[ωB97M-V//ωB97X-D3(BJ)] formation of the F⁺ fragment ion from gaseous OsO2F2⁺ by neutral loss of OsO2F (remark: not checked against measurements): dissociation energy at 0 K = 10.18 eV
[transition-state theory on ωB97M-V//r²SCAN+rVV10] Si(100)-(2×1), with one H on each dimer atom, carrying the product of Mo(CO)6 → Mo(CO)5* + CO, reaction Mo(CO)5* + H2 → Mo(CO)4(H2)* + CO, at a gas pressure of 10 Pa, in a 1.18 nm² simulation cell (remark: not checked against measurements; a lower path may exist; the ligand could probably leave far faster unaided): Arrhenius activation energy of the reaction from the adsorbed state (250 °C) = 1.40 eV, log10 of the rate constant of the reaction from the adsorbed state in s⁻¹ (250 °C) = -1.3, log10 of the reverse rate constant in s⁻¹ (250 °C) = 7.2, log10 of the reaction probability per collision (250 °C) = -13.3
[r²SCAN-D4//ωB97X-D3(BJ)] gas-phase dissociative ionization e⁻ + Mo(NtBu)2Cl2 → Mo(NtBu)Cl2⁺ + NtBu + 2 e⁻ (remark: not checked against measurements; the double hybrid and the other functionals disagree): thermochemical threshold energy at 0 K = 12.10 eV
[rev-vdW-DF2] clean Si0.25Ge0.75(001)-2×1, band of the Si-H stretch of SiH3 bonded to Si (one mode per cell) at the reacting site after the step SiH4(g) → SiH3* + H* (at the two atoms of one dimer (bare Si and bare Si)), 2.5 nm² cell (remark: the product may have lower forms): mean length of the stretching bonds = 1.498 Å
[r2SCAN] amorphous oxide with a metal composition of In:Ga:Zn = 5:1:3, In atom (neighbours O at 2.00, 2.15, 2.19, 2.20 and 2.26 Å; nearest metal Zn at 2.92 Å; 2.2 Å from the defect) at an O vacancy (charge +1; the missing O was bonded to 3 In and 1 Zn; nearest metals Zn at 1.8 Å, In at 2.2 Å, In at 2.3 Å, In at 2.5 Å and In at 3.6 Å) (remark: a learned potential made the glass; it may ionize in a larger cell; this form is never the stable one in HSE06): net s spin on the atom (in its PAW sphere) = 0.020 electrons, net p spin on the atom (in its PAW sphere) = 0.024 electrons, net d spin on the atom (in its PAW sphere) = 0.012 electrons
[RPBE//rev-vdW-DF2] Langmuir–Hinshelwood step Al(CH3)3Cl* + MoOCl3* → Al(CH3)2Cl* + MoO(CH3)Cl3* on Mo(321) (remark: this method puts whole depositions too far uphill): reaction energy (each species adsorbed separately) = -0.25 eV
[HSE06] tetragonal BaTiO3 (P4mm), Ru on Ba's site (remark: the perfect host is probably unstable at 0 K): distance from the Ru atom to its nearest neighbour, O (charge -1) = 2.02 Å, displacement of the Ru atom from the lattice site (charge -1) = 1.57 Å, distance from the Ru atom to its nearest neighbour, O (charge -2) = 2.08 Å, displacement of the Ru atom from the lattice site (charge -2) = 1.72 Å
[binary-encounter-Bethe (BEB) theory on Hartree-Fock orbitals with an ωB97M-V threshold] gaseous IrF2Cl2, name: dichlorodifluoroiridium (remark: not checked against measurements; its ionization threshold is unsure; Hartree-Fock's electronic state may differ from DFT's): electron-impact ionization rate coefficient (Maxwellian electrons, kT = 2 eV) = 8.5e-17 m³/s, electron-impact ionization rate coefficient (Maxwellian electrons, kT = 3 eV) = 1e-15 m³/s, electron-impact ionization rate coefficient (Maxwellian electrons, kT = 5 eV) = 9.3e-15 m³/s, electron-impact ionization rate coefficient (Maxwellian electrons, kT = 10 eV) = 6.1e-14 m³/s
[B2GP-PLYP-D3(BJ)//ωB97X-D3(BJ)] gas-phase dissociation Si(tBu)Cl3 → Si(tBu)Cl2 + Cl (remark: not checked against measurements): bond dissociation energy at 0 K = 4.74 eV
[rev-vdW-DF2] MoO2Cl2 adsorption complex on clean W(110), 0.88 intact molecules per nm² (remark: partly dissociated, with a bond stretched by over 18%; at best metastable, as a reacted form is lower in r2SCAN+rVV10): shortest bond from adsorbate Mo to surface W = 2.38 Å
[r²SCAN+rVV10] isolated slab with 6 metal-atom layers built from bulk ferroelectric Pca21 Hf0.5Zr0.5O2 in the (001) orientation, polar axis c, Hf and Zr in alternate planes, at -1.5% biaxial strain, with 1 × (OH⁻ added on the positive face and H⁺ added on the negative face) per 26 Å² cell (remark: not checked against measurements; sensitive to the arrangement of H; the k-mesh can miss a band edge): electron affinity (from the bulk band edge, polarization's positive face) = 2.19 eV, electron affinity (from the bulk band edge, polarization's negative face) = 2.63 eV
[CCSD(T)//ωB97X-D3(BJ)] gas-phase negative ion formation via e⁻ + Si(O)HBr → SiHBr⁻ + O (remark: not checked against measurements): thermochemical threshold energy at 0 K = 4.69 eV
[DD-PBE0] single O2 molecule in an interstitial position in amorphous In2O3, relative to O2 gas with E_F at the conduction band minimum, for a void-adjacent site whose q = 0 configuration is triplet O2 with neither O metal-bound (remark: a learned potential made the glass; not checked against measurements, and a related check on crystals missed; without dispersion; one site in one model): formation energy (charge 0) = 0.97 eV, formation energy (charge -1) = 1.12 eV
[r²SCAN-D4/SMD//B3LYP-D4] the aqueous cleavage of the Si-N bond of Si(NH2)3-NHSiH3 (a cluster model of silicon nitride) by water (helped by NH4⁺), 3 further explicit waters, etchant at 1 mol/L, associative path (remark: this method missed its lab check; the change with temperature is unreliable; probably overstates the barrier, as another protonated group would leave first; ωB97M-V's Si-N barriers are far below those from measured etch rates): log10 of the Eyring rate per bond in s⁻¹ (80 °C, 1 mol/L of etchant) = 5.7
[r²SCAN+rVV10] ZB Ga0.75Sc0.25N containing 4.17% lutetium (cation basis), no applied stress, one SQS realization with cell contents Ga34Sc12Lu2N48: mean Bader charge of Ga = 1.62 e, mean Bader charge of Sc = 1.88 e, mean Bader charge of Lu = 1.93 e, mean Bader charge of N = -1.70 e
[r²SCAN on r²SCAN+rVV10 geometries] β-Si3N4(0001) slab terminated by 6.0 NH2 and 6.0 NH per square nanometer of surface, Zr atom (in C7H13N2Zr; bonded to 2 N and 5 C, and to N of the surface) of the adsorbed product of the step N-Zr(C5H5)(NMe2)2* + NH3 → N-Zr(C5H5)(NH2)(NMe2)* + HNMe2 (earlier: ZrCp(NMe2)3 binds at N-H and loses NMe2 as HNMe2), areal coverage of 0.67 per square nanometer (remark: the product may have lower forms): Bader charge of Zr (ground state) = 2.33 e, Bader charge of Zr (with the core hole, counting its charge) = 2.23 e, adsorbate's gain of Bader electrons with the core hole (which overstates the charge transfer) = 0.31
[r2SCAN] orthorhombic Rh2Si (Pnma, no. 62), interstitial Rh, interstitial void site, not a split interstitial, lowest-energy configuration found: relaxation volume (96-site supercell) = 22.9 Å³, Bader charge of the interstitial Rh atom = -0.87 e
[r²SCAN ΔSCF on r²SCAN+rVV10 geometries] silanol-terminated SiO2 (α-cristobalite, (101) face) with 4.9 single ≡Si–OH sites per nm², O atom (in C3H11HfO6Ti; bonded to Ti and Hf; accepting an H bond from O) of the adsorbed product of the step Hf-O-H* + Ti(OMe)4 → Hf-O-Ti(OMe)3* + MeOH (earlier: HfCl4 binds at O-H and loses Cl as HCl, then H2O replaces the grafted group's Cl with OH, releasing HCl (three times)), areal coverage of 0.61 per square nanometer (remark: its lab check passed, but had no case like this; the product may have lower forms): core-level O 1s binding energy (from the vacuum level of the adsorbate-free surface, calibrated to one measured line) = 536.14 eV, core-level O 1s binding-energy shift (relative to the substrate's own line) = -1.83 eV, initial-state part of the O 1s shift (relative to the substrate's own line) = -0.54 eV, final-state (screening) part of the O 1s shift (relative to the substrate's own line) = -1.29 eV
[r²SCAN-D4//ωB97X-D3(BJ)] unimolecular gas-phase decomposition of AlH(SiH3) to AlH + SiH3 (remark: not checked against measurements): bond dissociation energy at 0 K = 1.73 eV
[HSE06+rVV10 on r²SCAN+rVV10 geometries] one Pd adatom on free-standing monolayer 1H-MoS2 with a 21.8° pentagon-heptagon tilt boundary containing S-S bonds (remark: the same calculation in r2SCAN+rVV10 missed its lab check): binding energy (at its deepest site, against the free atom, positive if bound) = 4.05 eV, energy relative to the free atom (at the transition state for passing through) = -2.61 eV, energy relative to an adatom on the pristine sheet (at its deepest site) = -1.90 eV, energy relative to an adatom on the pristine sheet (at the transition state for passing through) = -0.46 eV
[PBE0-D3(BJ)//ωB97X-D3(BJ)] the gas-phase dissociative ionization e⁻ + (SiH3)2O → SiH3 + SiH3O⁺ (rearranged) + 2 e⁻ (remark: not checked against measurements): thermochemical threshold energy at 0 K = 11.49 eV
[PBEsol] Gd,Ta co-doped antipolar orthorhombic Pbca Hf0.5Zr0.5O2 with 6.25% Gd and 6.25% Ta on the cation sites, no applied stress, one SQS realization with cell contents Hf14Zr14Gd2Ta2O64 (remark: not checked against measurements): energy relative to the polar Pca21 phase = -14.1 meV per formula unit
[rev-vdW-DF2//r²SCAN+rVV10] bare TiN(100) surface, 1,2,4-triazole adsorbed, slab cell with a surface area of 1.16 nm² (remark: not checked against measurements): molecular adsorption energy (negative if bound) = -1.03 eV
[RPBE//rev-vdW-DF2] SiH2F2 on Ni-terminated δ-Ni2Si(100), indexed with b < a < c (remark: the same calculation in rev-vdW-DF2 missed its lab check on binding energies): harmonic free energy of adsorption at 10 Pa (200 °C) = 0.07 eV, harmonic free energy of adsorption at 10 Pa (300 °C) = 0.33 eV, harmonic free energy of adsorption at 10 Pa (400 °C) = 0.57 eV
[transition-state theory on optB88-vdW//r²SCAN+rVV10] clean Ru(0001) surface, reaction HfCp2Cl2 → Hf(C5H5)2Cl* + Cl* (HfCp2Cl2 = dichlorobis(cyclopentadienyl)hafnium) at a full inhibitor layer of acetylacetone (enol) (bound by Hacac → C5H7O2* + ½ H2; 2.5 per nm²), at a gas pressure of 10 Pa, in a 1.57 nm² simulation cell (remark: not checked against measurements; from a constrained structure, not a true saddle; other bonds change too; the inhibitors move aside, over an unknown barrier; the product can fall back, so it assumes a further step that takes 1 s; the top may be a constrained point on the way into the layer; with estimated vibrations): log10 of the net rate per site in s⁻¹, ignoring competing reactions (150 °C) = -4.0, log10 of the net rate per site in s⁻¹, ignoring competing reactions (250 °C) = -6.0, log10 of the net rate per site in s⁻¹, ignoring competing reactions (350 °C) = -7.3
[transition-state theory with Eckart tunneling on PW6B95-D3(BJ)//ωB97X-D3(BJ)] gas-phase conversion of SiHCl3 to SiHCl2OCH3 via protonolysis by CH3OH with release of HCl (remark: the same calculation in ωB97M-V missed its lab check on rates): log10 of the rate constant in cm³ molecule⁻¹ s⁻¹ (100 °C, high-pressure limit) = -21.8, log10 of the rate constant in cm³ molecule⁻¹ s⁻¹ (200 °C, high-pressure limit) = -20.2, log10 of the rate constant in cm³ molecule⁻¹ s⁻¹ (300 °C, high-pressure limit) = -19.1, log10 of the rate constant in cm³ molecule⁻¹ s⁻¹ (400 °C, high-pressure limit) = -18.4
[HSE06] baddeleyite-type HfO2, Rh replacing Hf, N↑ − N↓ equivalent to 0 μB at q = -1 and 1 μB at q = -2: transition level above valence band (-1/-2) = 4.18 eV, transition level below conduction band (-1/-2) = 1.54 eV
[r²SCAN+rVV10] 180° wall with an (010) wall plane in the polar o-phase (Pca2_1) of ZrO2, with the tetragonal pattern reversed and the polar layers shifted by half a cell, strained across the polar axis by +1.5% along a and 0% along b (remark: not checked against measurements): calculated band gap (of a single domain, on the supercell's k-mesh) = 4.38 eV, calculated band gap (with the walls, on the supercell's k-mesh) = 4.25 eV, valence band edge relative to a single domain's = 0.07 eV, conduction band edge relative to a single domain's = -0.06 eV
[r²SCAN+rVV10] Hf(NMe2)4 adsorbed on Si0.5Ge0.5(100), with OH on each dimer's Si and H on its Ge, on alternate sides of the row, 0.82 intact molecules per nm² (remark: one random arrangement of the alloy; at best metastable, as a reacted form is lower in r2SCAN+rVV10): net Bader charge on the adsorbate = -0.03 e, vacuum level shift on adsorption = -0.46 eV
[transition-state theory on r²SCAN+rVV10 with PBEsol's prefactor] isolated Ru adatom on Cu(100) with 25% Cr in the top layer (remark: not checked against measurements; functionals disagree on its spin; the added element's arrangement is assumed): rate per path of hopping in the easiest direction (25 °C) = 18 s⁻¹, rate per path of hopping in the easiest direction (100 °C) = 3500 s⁻¹, rate per path of hopping in the easiest direction (250 °C) = 1.4e+06 s⁻¹, rate per path of hopping in the easiest direction (400 °C) = 3.9e+07 s⁻¹
[PBEsol ΔSCF on r²SCAN+rVV10 geometries] bare NiAl(110) surface, surface Al atom (bonded to 6 Ni and 4 Al, and to N of the adsorbate; 0.1 Å above the adsorbate-free surface's top heavy atom) beside intact adsorbed NO, areal coverage of 1.08 per square nanometer (remark: its lab check passed, but had no case like this): core-level Al 2p3/2 binding-energy shift (relative to the substrate's own line) = 0.50 eV
[HSE06] alpha-Al2O3, defect pair of H at an interstitial site and H at an interstitial site, charge -1, spin 1/2, about C1 symmetry, nucleus: O with 4 Al at 1.88 to 1.98 Å and 1 H at 2.01 Å, 2.01 Å from the atom with the most spin (remark: this charge is never the stable one): isotropic ¹⁷O hyperfine coupling a = -40.6 MHz, axial ¹⁷O hyperfine coupling b (A∥ = a + 2b) = -9.96 MHz, quadrupole coupling eQVzz/h of ¹⁷O = 2.33 MHz, field-gradient asymmetry η = 0.58, net spin on the atom (in its Voronoi cell) = 0.054 electrons, net s spin on the atom (in its PAW sphere) = 0.005 electrons